DFT results

CsAlF4 in P-62m; DFT-r2SCAN; phonon contribution to the Helmholtz free energy (T = 50 K): 55 meV/atom; phonon contribution to the Helmholtz free energy (T = 100 K): 52 meV/atom; phonon contribution to the Helmholtz free energy (T = 200 K): 37 meV/atom; phonon contribution to the Helmholtz free energy (T = 298 K): 15 meV/atom; phonon contribution to the Helmholtz free energy (T = 600 K): -92 meV/atom; phonon contribution to the Helmholtz free energy (T = 1000 K): -290 meV/atom
tetragonal Tc5Si3 in I4/mcm, #140; DFT-r2SCAN; phonon contribution to the Helmholtz free energy (T = 50 K): 43 meV/atom; phonon contribution to the Helmholtz free energy (T = 100 K): 40 meV/atom; phonon contribution to the Helmholtz free energy (T = 200 K): 27 meV/atom; phonon contribution to the Helmholtz free energy (T = 298 K): 3 meV/atom; phonon contribution to the Helmholtz free energy (T = 600 K): -109 meV/atom; phonon contribution to the Helmholtz free energy (T = 1000 K): -317 meV/atom
tetragonal AgIn3Sb2Te2 in P-4m2, #115; r2SCAN+rVV10; phonon contribution to the Helmholtz free energy (T = 50 K): 18 meV/atom; phonon contribution to the Helmholtz free energy (T = 100 K): 10 meV/atom; phonon contribution to the Helmholtz free energy (T = 200 K): -20 meV/atom; phonon contribution to the Helmholtz free energy (T = 298 K): -62 meV/atom; phonon contribution to the Helmholtz free energy (T = 600 K): -235 meV/atom; phonon contribution to the Helmholtz free energy (T = 1000 K): -525 meV/atom
tetragonal LuPt2Si2 in P4/nmm, #129; DFT-r2SCAN; phonon contribution to the Helmholtz free energy (T = 50 K): 34 meV/atom; phonon contribution to the Helmholtz free energy (T = 100 K): 29 meV/atom; phonon contribution to the Helmholtz free energy (T = 200 K): 8 meV/atom; phonon contribution to the Helmholtz free energy (T = 298 K): -23 meV/atom; phonon contribution to the Helmholtz free energy (T = 600 K): -161 meV/atom; phonon contribution to the Helmholtz free energy (T = 1000 K): -402 meV/atom
monoclinic indium monosulfide in C2/m, #12; r2SCAN+rVV10; phonon contribution to the Helmholtz free energy (T = 50 K): 31 meV/atom; phonon contribution to the Helmholtz free energy (T = 100 K): 27 meV/atom; phonon contribution to the Helmholtz free energy (T = 200 K): 6 meV/atom; phonon contribution to the Helmholtz free energy (T = 298 K): -26 meV/atom; phonon contribution to the Helmholtz free energy (T = 600 K): -165 meV/atom; phonon contribution to the Helmholtz free energy (T = 1000 K): -408 meV/atom
hexagonal GdTa7O19 in P-6c2, #188; DFT-r2SCAN; phonon contribution to the Helmholtz free energy (T = 50 K): 70 meV/atom; phonon contribution to the Helmholtz free energy (T = 100 K): 68 meV/atom; phonon contribution to the Helmholtz free energy (T = 200 K): 58 meV/atom; phonon contribution to the Helmholtz free energy (T = 298 K): 42 meV/atom; phonon contribution to the Helmholtz free energy (T = 600 K): -45 meV/atom; phonon contribution to the Helmholtz free energy (T = 1000 K): -215 meV/atom
Sr3CoScO6 in R-3c; r2SCAN+U; phonon contribution to the Helmholtz free energy (T = 50 K): 60 meV/atom; phonon contribution to the Helmholtz free energy (T = 100 K): 59 meV/atom; phonon contribution to the Helmholtz free energy (T = 200 K): 50 meV/atom; phonon contribution to the Helmholtz free energy (T = 298 K): 33 meV/atom; phonon contribution to the Helmholtz free energy (T = 600 K): -56 meV/atom; phonon contribution to the Helmholtz free energy (T = 1000 K): -231 meV/atom
phenakite (beryllium silicate); DFT-r2SCAN; phonon contribution to the Helmholtz free energy (T = 50 K): 111 meV/atom; phonon contribution to the Helmholtz free energy (T = 100 K): 111 meV/atom; phonon contribution to the Helmholtz free energy (T = 200 K): 108 meV/atom; phonon contribution to the Helmholtz free energy (T = 298 K): 101 meV/atom; phonon contribution to the Helmholtz free energy (T = 600 K): 53 meV/atom; phonon contribution to the Helmholtz free energy (T = 1000 K): -59 meV/atom
trigonal Ca3Mg2Cu2P4 in P-3m1, #164; DFT-r2SCAN; phonon contribution to the Helmholtz free energy (T = 50 K): 39 meV/atom; phonon contribution to the Helmholtz free energy (T = 100 K): 37 meV/atom; phonon contribution to the Helmholtz free energy (T = 200 K): 23 meV/atom; phonon contribution to the Helmholtz free energy (T = 298 K): -1 meV/atom; phonon contribution to the Helmholtz free energy (T = 600 K): -116 meV/atom; phonon contribution to the Helmholtz free energy (T = 1000 K): -327 meV/atom
FeOCl-type zirconium nitride bromide; r2SCAN+rVV10; phonon contribution to the Helmholtz free energy (T = 50 K): 53 meV/atom; phonon contribution to the Helmholtz free energy (T = 100 K): 49 meV/atom; phonon contribution to the Helmholtz free energy (T = 200 K): 34 meV/atom; phonon contribution to the Helmholtz free energy (T = 298 K): 10 meV/atom; phonon contribution to the Helmholtz free energy (T = 600 K): -102 meV/atom; phonon contribution to the Helmholtz free energy (T = 1000 K): -307 meV/atom
monoclinic Sr2ZnSbP in P21/m, #11; r2SCAN+rVV10; phonon contribution to the Helmholtz free energy (T = 50 K): 25 meV/atom; phonon contribution to the Helmholtz free energy (T = 100 K): 19 meV/atom; phonon contribution to the Helmholtz free energy (T = 200 K): -5 meV/atom; phonon contribution to the Helmholtz free energy (T = 298 K): -41 meV/atom; phonon contribution to the Helmholtz free energy (T = 600 K): -194 meV/atom; phonon contribution to the Helmholtz free energy (T = 1000 K): -456 meV/atom
rhombohedral ZnMn2SnO6 in R3, #146; r2SCAN+U; phonon contribution to the Helmholtz free energy (T = 50 K): 65 meV/atom; phonon contribution to the Helmholtz free energy (T = 100 K): 64 meV/atom; phonon contribution to the Helmholtz free energy (T = 200 K): 55 meV/atom; phonon contribution to the Helmholtz free energy (T = 298 K): 40 meV/atom; phonon contribution to the Helmholtz free energy (T = 600 K): -45 meV/atom; phonon contribution to the Helmholtz free energy (T = 1000 K): -212 meV/atom
orthorhombic dicalcium ruthenate in Pbca, #61; DFT-r2SCAN; phonon contribution to the Helmholtz free energy (T = 50 K): 62 meV/atom; phonon contribution to the Helmholtz free energy (T = 100 K): 60 meV/atom; phonon contribution to the Helmholtz free energy (T = 200 K): 52 meV/atom; phonon contribution to the Helmholtz free energy (T = 298 K): 36 meV/atom; phonon contribution to the Helmholtz free energy (T = 600 K): -51 meV/atom; phonon contribution to the Helmholtz free energy (T = 1000 K): -223 meV/atom
perovskite SrBiO3; DFT-r2SCAN; phonon contribution to the Helmholtz free energy (T = 50 K): 45 meV/atom; phonon contribution to the Helmholtz free energy (T = 100 K): 42 meV/atom; phonon contribution to the Helmholtz free energy (T = 200 K): 27 meV/atom; phonon contribution to the Helmholtz free energy (T = 298 K): 3 meV/atom; phonon contribution to the Helmholtz free energy (T = 600 K): -112 meV/atom; phonon contribution to the Helmholtz free energy (T = 1000 K): -322 meV/atom
orthorhombic Ca2Ga2O5 in Ima2, #46; DFT-r2SCAN; phonon contribution to the Helmholtz free energy (T = 50 K): 62 meV/atom; phonon contribution to the Helmholtz free energy (T = 100 K): 61 meV/atom; phonon contribution to the Helmholtz free energy (T = 200 K): 52 meV/atom; phonon contribution to the Helmholtz free energy (T = 298 K): 36 meV/atom; phonon contribution to the Helmholtz free energy (T = 600 K): -52 meV/atom; phonon contribution to the Helmholtz free energy (T = 1000 K): -225 meV/atom
Na3Mg(CO3)(PO4) in P21/m; DFT-r2SCAN; phonon contribution to the Helmholtz free energy (T = 50 K): 86 meV/atom; phonon contribution to the Helmholtz free energy (T = 100 K): 85 meV/atom; phonon contribution to the Helmholtz free energy (T = 200 K): 76 meV/atom; phonon contribution to the Helmholtz free energy (T = 298 K): 60 meV/atom; phonon contribution to the Helmholtz free energy (T = 600 K): -22 meV/atom; phonon contribution to the Helmholtz free energy (T = 1000 K): -182 meV/atom
Li5ReN4 in Pmmn; DFT-r2SCAN; phonon contribution to the Helmholtz free energy (T = 50 K): 80 meV/atom; phonon contribution to the Helmholtz free energy (T = 100 K): 80 meV/atom; phonon contribution to the Helmholtz free energy (T = 200 K): 74 meV/atom; phonon contribution to the Helmholtz free energy (T = 298 K): 62 meV/atom; phonon contribution to the Helmholtz free energy (T = 600 K): -8 meV/atom; phonon contribution to the Helmholtz free energy (T = 1000 K): -154 meV/atom
rock-salt ScS in Fm-3m; DFT-r2SCAN; phonon contribution to the Helmholtz free energy (T = 50 K): 41 meV/atom; phonon contribution to the Helmholtz free energy (T = 100 K): 39 meV/atom; phonon contribution to the Helmholtz free energy (T = 200 K): 26 meV/atom; phonon contribution to the Helmholtz free energy (T = 298 K): 3 meV/atom; phonon contribution to the Helmholtz free energy (T = 600 K): -109 meV/atom; phonon contribution to the Helmholtz free energy (T = 1000 K): -316 meV/atom
tetragonal BaCd2Ge2 in I4/mmm, #139; DFT-r2SCAN; phonon contribution to the Helmholtz free energy (T = 50 K): 18 meV/atom; phonon contribution to the Helmholtz free energy (T = 100 K): 11 meV/atom; phonon contribution to the Helmholtz free energy (T = 200 K): -19 meV/atom; phonon contribution to the Helmholtz free energy (T = 298 K): -60 meV/atom; phonon contribution to the Helmholtz free energy (T = 600 K): -231 meV/atom; phonon contribution to the Helmholtz free energy (T = 1000 K): -517 meV/atom
Na5MnO4 in Pmn21; r2SCAN+U; phonon contribution to the Helmholtz free energy (T = 50 K): 51 meV/atom; phonon contribution to the Helmholtz free energy (T = 100 K): 49 meV/atom; phonon contribution to the Helmholtz free energy (T = 200 K): 38 meV/atom; phonon contribution to the Helmholtz free energy (T = 298 K): 17 meV/atom; phonon contribution to the Helmholtz free energy (T = 600 K): -84 meV/atom; phonon contribution to the Helmholtz free energy (T = 1000 K): -275 meV/atom
CuMg14AlO16 in P4/mmm; DFT-r2SCAN; phonon contribution to the Helmholtz free energy (T = 50 K): 72 meV/atom; phonon contribution to the Helmholtz free energy (T = 100 K): 72 meV/atom; phonon contribution to the Helmholtz free energy (T = 200 K): 67 meV/atom; phonon contribution to the Helmholtz free energy (T = 298 K): 55 meV/atom; phonon contribution to the Helmholtz free energy (T = 600 K): -16 meV/atom; phonon contribution to the Helmholtz free energy (T = 1000 K): -166 meV/atom
FeSi4P4 in P1; DFT-r2SCAN; phonon contribution to the Helmholtz free energy (T = 50 K): 62 meV/atom; phonon contribution to the Helmholtz free energy (T = 100 K): 61 meV/atom; phonon contribution to the Helmholtz free energy (T = 200 K): 54 meV/atom; phonon contribution to the Helmholtz free energy (T = 298 K): 40 meV/atom; phonon contribution to the Helmholtz free energy (T = 600 K): -42 meV/atom; phonon contribution to the Helmholtz free energy (T = 1000 K): -208 meV/atom
IrGeP in Pmn21; DFT-r2SCAN; phonon contribution to the Helmholtz free energy (T = 50 K): 44 meV/atom; phonon contribution to the Helmholtz free energy (T = 100 K): 42 meV/atom; phonon contribution to the Helmholtz free energy (T = 200 K): 29 meV/atom; phonon contribution to the Helmholtz free energy (T = 298 K): 7 meV/atom; phonon contribution to the Helmholtz free energy (T = 600 K): -102 meV/atom; phonon contribution to the Helmholtz free energy (T = 1000 K): -305 meV/atom
cubic Sr4P2Te in Fd-3m, #227; r2SCAN+rVV10; phonon contribution to the Helmholtz free energy (T = 50 K): 24 meV/atom; phonon contribution to the Helmholtz free energy (T = 100 K): 18 meV/atom; phonon contribution to the Helmholtz free energy (T = 200 K): -8 meV/atom; phonon contribution to the Helmholtz free energy (T = 298 K): -44 meV/atom; phonon contribution to the Helmholtz free energy (T = 600 K): -200 meV/atom; phonon contribution to the Helmholtz free energy (T = 1000 K): -466 meV/atom
monoclinic Mn4Al3 in C2/m, #12; DFT-r2SCAN; phonon contribution to the Helmholtz free energy (T = 50 K): 39 meV/atom; phonon contribution to the Helmholtz free energy (T = 100 K): 37 meV/atom; phonon contribution to the Helmholtz free energy (T = 200 K): 24 meV/atom; phonon contribution to the Helmholtz free energy (T = 298 K): 0.0 meV/atom; phonon contribution to the Helmholtz free energy (T = 600 K): -113 meV/atom; phonon contribution to the Helmholtz free energy (T = 1000 K): -323 meV/atom
monoclinic diindium triselenide in Cc, #9; r2SCAN+rVV10; phonon contribution to the Helmholtz free energy (T = 50 K): 23 meV/atom; phonon contribution to the Helmholtz free energy (T = 100 K): 17 meV/atom; phonon contribution to the Helmholtz free energy (T = 200 K): -10 meV/atom; phonon contribution to the Helmholtz free energy (T = 298 K): -47 meV/atom; phonon contribution to the Helmholtz free energy (T = 600 K): -206 meV/atom; phonon contribution to the Helmholtz free energy (T = 1000 K): -477 meV/atom
tetragonal MgMnGe in P4/nmm, #129; DFT-r2SCAN; phonon contribution to the Helmholtz free energy (T = 50 K): 33 meV/atom; phonon contribution to the Helmholtz free energy (T = 100 K): 30 meV/atom; phonon contribution to the Helmholtz free energy (T = 200 K): 14 meV/atom; phonon contribution to the Helmholtz free energy (T = 298 K): -13 meV/atom; phonon contribution to the Helmholtz free energy (T = 600 K): -139 meV/atom; phonon contribution to the Helmholtz free energy (T = 1000 K): -365 meV/atom
cubic NiAlCr4S8 in F-43m, #216; DFT-r2SCAN; phonon contribution to the Helmholtz free energy (T = 50 K): 49 meV/atom; phonon contribution to the Helmholtz free energy (T = 100 K): 47 meV/atom; phonon contribution to the Helmholtz free energy (T = 200 K): 37 meV/atom; phonon contribution to the Helmholtz free energy (T = 298 K): 17 meV/atom; phonon contribution to the Helmholtz free energy (T = 600 K): -83 meV/atom; phonon contribution to the Helmholtz free energy (T = 1000 K): -273 meV/atom
monoclinic CuMg(SO4)2 in P21/c, #14; DFT-r2SCAN; phonon contribution to the Helmholtz free energy (T = 50 K): 95 meV/atom; phonon contribution to the Helmholtz free energy (T = 100 K): 94 meV/atom; phonon contribution to the Helmholtz free energy (T = 200 K): 86 meV/atom; phonon contribution to the Helmholtz free energy (T = 298 K): 72 meV/atom; phonon contribution to the Helmholtz free energy (T = 600 K): 0.0 meV/atom; phonon contribution to the Helmholtz free energy (T = 1000 K): -147 meV/atom
Sr3Ce2PaN6 in C2/m; DFT-r2SCAN; phonon contribution to the Helmholtz free energy (T = 50 K): 42 meV/atom; phonon contribution to the Helmholtz free energy (T = 100 K): 39 meV/atom; phonon contribution to the Helmholtz free energy (T = 200 K): 25 meV/atom; phonon contribution to the Helmholtz free energy (T = 298 K): 1 meV/atom; phonon contribution to the Helmholtz free energy (T = 600 K): -114 meV/atom; phonon contribution to the Helmholtz free energy (T = 1000 K): -324 meV/atom
rhombohedral NiRuF6 in R-3, #148; r2SCAN+U; phonon contribution to the Helmholtz free energy (T = 50 K): 57 meV/atom; phonon contribution to the Helmholtz free energy (T = 100 K): 55 meV/atom; phonon contribution to the Helmholtz free energy (T = 200 K): 44 meV/atom; phonon contribution to the Helmholtz free energy (T = 298 K): 25 meV/atom; phonon contribution to the Helmholtz free energy (T = 600 K): -71 meV/atom; phonon contribution to the Helmholtz free energy (T = 1000 K): -255 meV/atom
scheelite-type hafnium germanate; DFT-r2SCAN; phonon contribution to the Helmholtz free energy (T = 50 K): 77 meV/atom; phonon contribution to the Helmholtz free energy (T = 100 K): 75 meV/atom; phonon contribution to the Helmholtz free energy (T = 200 K): 68 meV/atom; phonon contribution to the Helmholtz free energy (T = 298 K): 54 meV/atom; phonon contribution to the Helmholtz free energy (T = 600 K): -22 meV/atom; phonon contribution to the Helmholtz free energy (T = 1000 K): -177 meV/atom